{"compound": "In3AlNP3", "space_group": "Amm2", "method": "SevenNet-0 (machine-learned potential)", "Debye characteristic temperature from elastic data [K]": 235.4}
{"compound": "Sr-Rh-Al compound Sr2RhAl", "space_group": "R3m", "method": "DFT (PBEsol)", "Debye characteristic temperature from elastic data [K]": 154.4}
{"compound": "hafnium titanium oxide (HfTiO4)", "space_group": "Cmmm", "system": "at the lattice parameters of HfGeO4", "method": "r2SCAN meta-GGA", "Debye characteristic temperature from elastic data [K]": 503.5}
{"compound": "CaPdSn", "space_group": "P21/c", "method": "DFT (PBEsol)", "Debye characteristic temperature from elastic data [K]": 183.9}